NbSi₂ (niobium disilicide) (P6₂22, no. 180), free-standing (0001) nanofilm (thickness 0.66 nm), 3-layer slab
functional: PBEsol + non-self-consistent spin-orbit coupling on rescaled r2SCAN geometries
N(EF): 0.742 states/(eV atom)

β-Si₃N₄(0001) surface terminated with 6.0 NH₂ and 6.0 NH per nm², band of the bend of CH bonded to two C and Hf (the 4th highest in wavenumber of 5 such; 2 modes per cell) at the reacting site after the step N-H* + HfCp(NMe2)3 → N-Hf(C5H5)(NMe2)2* + HNMe2, lateral cell size 1.5 nm²
functional: PBEsol
remark: such values missed their lab check in r2SCAN+rVV10; the product may have lower forms
intensity-weighted centroid of the harmonic frequencies: 888 1/cm

Y- and Ta-codoped o-ZrO₂ (Pca2₁), Y at 6.25% and Ta at 6.25% of the cation sublattice, (001) film, in-plane biaxial strain +2%, a single quasi-random Zr₂₈Y₂Ta₂O₆₄ configuration
functional: r²SCAN
remark: not checked against measurements
a-axis lattice parameter: 5.396 angstrom
unit-cell edge b: 5.181 angstrom
cell length c: 5.053 angstrom

a free-standing (111) film of 5 cation layers cut from polar orthorhombic (Pca21) Hf0.5Zr0.5O2, polar axis c, Hf and Zr in alternate planes, with 2 H2O taken up on each face per 45 Å² cell
functional: r2SCAN+rVV10
remark: not checked against measurements
distance between cation planes 1 and 2, counting from the positively polarised side: 2.877 angstrom
distance between cation planes 2 and 3, counting from the positively polarised side: 2.983 angstrom
distance between cation planes 3 and 4, counting from the positively polarised side: 2.968 angstrom
distance between cation planes 4 and 5, counting from the positively polarised side: 2.969 angstrom